First-principles data

* cubic Tm2Ti2O7 (thulium titanate) (Fd-3m), N substituting for O, Wyck. 48f, x/a = 0.42, y/b = 0.12, z/c = 0.12: r²SCAN with HSE06 band edges number of unpaired electrons in the +3 charge state 0.00, number of unpaired electrons in the +2 charge state 1, number of unpaired electrons in the +1 charge state 0.00, number of unpaired electrons in the -1 charge state 0.00